Simulation summary

HSE06 run on 3C-SiC in F-43m, Fe replacing Si (Fe(Si)), most favourable atomic arrangement for each defect charge (remark: the spin is unsure; not checked against measurements) finished: (+/0) CTL above the VBM = 0.59 eV, pressure coefficient of ε(+1/0) − EV = 19 meV/GPa, pressure derivative of the (+1/0) level depth below the conduction-band minimum = -21 meV/GPa
ωB97M-V//ωB97X-D3(BJ) run on the gas-phase dissociative ionization e⁻ + 4-MeOC6H4NH2 → C6H6NO (SMILES Nc1ccc([O])cc1) + CH3⁺ + 2 e⁻, parent molecule: 4-methoxyaniline finished: thermochemical onset at 0 K = 12.14 eV
r2SCAN run on amorphous InGaZnO4 of low density (4.75 g/cm³), In atom (bonded to 5 O; 3.50 Å from the defect) at interstitial H (charge -1; as a hydroxyl; nearest metals Zn at 2.5 Å, In at 2.6 Å, Zn at 2.6 Å, In at 3.0 Å and Zn at 3.0 Å) (remark: not checked against measurements; a learned potential made the glass; it may ionize in a larger cell; metals trap two of the electrons, and in HSE06 such forms are almost never as stable as charge +1; without the cell's charged background, about 0.2 eV higher per unit of positive charge; with the core hole its sign may differ) finished: In 1s binding energy shift in the initial-state approximation, relative to the In mean in the pristine film = 0.23 eV, initial-state In 1s core-level shift (CLS) from the same atom's binding energy in the pristine structure = 0.07 eV
DD-PBE0 run on O vacancy in amorphous In–Ga–Zn–O with a cation ratio In:Ga:Zn of 1:1:2, site-averaged, EF at the CBM, relative to ½O2 (remark: a learned potential made the glass; not checked against measurements; some of its traps are shallow in r2SCAN, and may ionise in a larger cell) finished: formation energy in charge state 0 = 3.56 eV